Formula  System  Functional  Result
4H-SiC  defect pair of arsenic substituting for silicon and a vacant carbon site, 4H polytype, charge 0, spin 1/2, on the hexagonal site of Si and the quasi-cubic site of C, about Cs symmetry, nucleus: C with 4 Si at 1.88 to 1.89 Å, 1.88 Å from the atom with the most spin  PBEsol on HSE06 geometries  isotropic ¹³C hyperfine coupling constant 30.3 MHz; b(¹³C) (where A∥ = a + 2b) 3.73 MHz; spin density integrated over the atom's Voronoi cell 0.044 electrons
cubic diamond (C)  defect pair of a substitutional nitrogen dopant and a hydrogen interstitial, charge +1, spin 1/2, about C3v symmetry, nucleus: C with 4 C at 1.53 to 1.56 Å, 2.53 Å from the atom with the most spin, mean of 6 alike  hybrid DFT (HSE06)  isotropic ¹³C hyperfine coupling constant 6.51 MHz; b(¹³C) (where A∥ = a + 2b) 1.03 MHz; spin density integrated over the atom's Voronoi cell 0.006 electrons; atomic s spin population ρs (PAW sphere) 0.001 electrons; spin-up minus spin-down p occupation in the atom's PAW sphere 0.003 electrons